DFT results

formula & space group & theory & formation energy per atom [eV/atom] \\
\hline
ScNi5Ga7 & #44 & r2SCAN & -0.45 \\